Simulation summary

Compound, Symmetry, Theory, Theoretical density [g/cm3], Formation energy ΔEcp relative to the most competing phases [meV atom⁻¹], Crystal binding energy relative to isolated atoms [eV per atom], Total DOS at the Fermi energy [per eV per atom]
RhTe4, "P21/c, no. 14", r2SCAN+rVV10, 7.37, 50, 3.42, 0.30